First-principles data

| formula | space group | case | method | remark | result |
|---|---|---|---|---|---|
| tetragonal MoSi2 | I4/mmm, #139 | vacancy-assisted lithium migration, replacing silicon, with a silicon-site vacancy as its partner | PBEsol on r2SCAN geometries | not checked against measurements; may not be converged with the cell's size | impurity–vacancy binding energy (positive if attractive) -0.59 eV |
| clean Pt(111) | - | reaction aniline → C6H6N* + H* (by C-H scission), 1.07 nm² periodic slab model | r2SCAN+rVV10 | its electronic state is in doubt | C–H separation at the saddle point for the bond that breaks 1.71 Å; TS imaginary frequency (lower bound) 820 cm^-1 |
| RuO4 adsorbed on bare monoclinic HfO2(-111) | - | coverage 0.76 per nm², intact | r2SCAN+rVV10 | the gap nearly closes, so it's sensitive to the cell and method | E_def(surface) 0.24 eV; adsorbate strain energy (distortion/interaction analysis) 0.48 eV; interaction energy (E_int) of the distorted fragments, adsorbate and surface -2.13 eV; ΔE_c,nl on adsorption (nonlocal dispersion term) -0.43 eV; change in zero-point vibrational energy on adsorption 0.02 eV; highest harmonic vibrational frequency of the adsorbate 957 cm^-1 |
| gaseous PH2(tBu) | - | name: (tert-butyl)phosphine | ωB97M-V//ωB97X-D3(BJ) | not checked against measurements | adiabatic ionization energy 8.59 eV |
| α-Al2O3 | R-3c, #167 | manganese interstitial (Mn_i) | r2SCAN with HSE06 band edges | a lower state may be missing; less sure for a partly filled d or f shell; the host's gap may be too narrow | double donor level (2+/+) above E_v 4.80 eV; double donor level (2+/+) below E_c 3.30 eV |
| amorphous phase of In-Ga-Zn-O with 1:2:1 cation stoichiometry | - | Ga atom (bonded to 4 O; 3.39 Å from the defect) at an O vacancy holding one H (charge +1; as H on metal; the missing O was bonded to 3 Ga; nearest metals Ga at 1.9 Å, Ga at 2.3 Å, Ga at 2.3 Å, Zn at 2.5 Å and Ga at 3.4 Å) | HSE06 on r2SCAN geometries | such values missed their lab check; a learned potential made the glass | C_Q(⁷¹Ga) 10.2 MHz |
| gas-phase dissociative ionization e⁻ + B(vinyl) → B⁺ + C2H3 + 2 e⁻ | - | - | ωB97M-V//ωB97X-D3(BJ) | not checked against measurements | thermodynamic threshold (T = 0 K) 12.59 eV |
| amorphous InGaZnO4 (cooled at 3 K/ps) | - | In atom (bonded to 5 O; 3.61 Å from the defect) at an O vacancy holding one H (charge -1; as H on metal; the missing O was bonded to 1 In, 1 Ga and 1 Zn; nearest metals In at 1.7 Å, Ga at 1.8 Å, Zn at 2.1 Å, Zn at 2.8 Å and Ga at 3.1 Å) | HSE06 on r2SCAN geometries | such values missed their lab check, which had only other elements; a learned potential made the glass; metals trap two of the electrons, and in HSE06 such forms are almost never as stable as charge +1 | ¹¹⁵In NMR quadrupolar coupling parameter C_Q 438 MHz |
| gaseous H2S | - | name: hydrogen sulfide | CCSD(T)//ωB97X-D3(BJ) | - | vertical ionization energy 10.43 eV |
| amorphous indium gallium zinc oxide (In:Ga:Zn = 4:2:3 in atomic ratio) with interstitial hydrogen | - | +1 charge, hydroxyl H on an O linked to In at 2.17, 2.23 Å, next O at 1.84 Å from H | DFT (r2SCAN) | a learned potential made the glass; this method's wavenumbers just missed their lab check | harmonic O–H stretch wavenumber 3336 cm^-1; bond length d(O-H) 0.985 Å; q_Bader(H) 0.60 e |
| Si(111) with one H on each top Si atom | - | etch step (*Si)SiHF2 + HF(g) + H2O(g) → *SiH + H2O(g) + SiHF3(g) (HF breaking the last Si-Si back bond, with H2O as the proton's relay), in-plane supercell area: 1.15 nm2 | transition-state theory on rev-vdW-DF2//r2SCAN+rVV10 | r2SCAN+rVV10 missed its lab check on barriers | log10 k_ads→TS (s⁻¹) at 25 °C, adsorbed state as reactant -6.8; log10 k_ads→TS (s⁻¹) at 250 °C, adsorbed state as reactant 0.7; log10 k_ads→TS (s⁻¹) at 600 °C, adsorbed state as reactant 4.6 |
| bare Cu(111) | - | reaction RuO4 → RuO4* (between the inhibitors) at a full inhibitor layer of benzenethiol (bound by PhSH → C6H5S* + ½ H2; 5.4 per nm²), less one molecule per cell,, 1.48 nm² cell | optB88-vdW//r2SCAN+rVV10 | not checked against measurements; the adsorbed precursor is ionized, so this holds only at about one per cell; the inhibitors move aside, over an unknown barrier; the top may be a constrained point on the way into the layer | activation barrier relative to the adsorbed state 0.87 eV |
| GaN | - | mercury dopant on a gallium site (HgGa), N↑ − N↓ equivalent to 2 μB at q = +1 and 1 μB at q = 0 | r2SCAN + one-dimensional multiphonon theory with HSE06 coupling | one charge would lose its carrier to a band; the carrier changes its orbital on the way; near or past the s-wave limit, so it only shows fast capture; such values missed their lab check badly, and real capture can be far faster | direct nonradiative multiphonon hole capture cross section at T = 300 K, initial charge state 0 4.3e-16 cm² |
| α-quartz SiO2(0001) with 9.7 geminal silanols per nm² | - | etch step (*O)SiCl3 + HF(g) → *OH + SiCl3F(g) (HF breaking the last Si-O back bond; once the site has reacted with 1 HCl), 1.44 nm² cell | transition-state theory on r2SCAN+rVV10 | this method missed its lab check on barriers; a higher saddle may lie on the way | log base 10 of the number of barrier crossings per second per open site from the gas at 25 °C and 1 Torr -11.3; log base 10 of the number of barrier crossings per second per open site from the gas at 250 °C and 1 Torr -5.6; log base 10 of the number of barrier crossings per second per open site from the gas at 600 °C and 1 Torr -2.4; log10 of the elementary-step rate constant in s⁻¹ from the adsorbed state at T = 25 °C -9.1; log10 of the elementary-step rate constant in s⁻¹ from the adsorbed state at T = 250 °C -0.3; log10 of the elementary-step rate constant in s⁻¹ from the adsorbed state at T = 600 °C 4.4 |
| Bi-doped rutile TiO2 with 2 Bi replacing Ti and 1 O vacancy per 16 formula units | - | lowest-energy configuration found, relaxed at zero stress, space group Cm, ideal rutile axes a ≤ b, single domain, clamped, 0 K | DFT (LDA) | the same calculation in r2SCAN+rVV10 missed its lab check; the rutile cell can't hold a distortion that may lower it; the cell is polar, so this may be a frozen ferroelectric's response; undoped rutile TiO2 comes out much too soft | average static dielectric constant 190; a-axis static dielectric constant 145; b-axis static dielectric constant 145; static dielectric constant along c 280 |
| ZnO | - | gold interstitial (Au_i) | hybrid DFT (HSE06) | a lower state may be missing; a further charge may be stable; this method missed its lab check | highest stable charge state 1 e; lower limit of the stable charge states 0.00 e |